Computed values

Crystal, Symmetry, System, Theory, Bader charge of Hf (ground state) [e]
InGaZnO4, P2/m, "Hf on In's site next to Mg on Zn's site, Ga and Zn ordered in rows, charge +1, on the In site with 6 O at 2.17 to 2.23 Å, atom: Hf with 7 O at 2.07 to 2.33 Å, part of the defect", r²SCAN, 2.66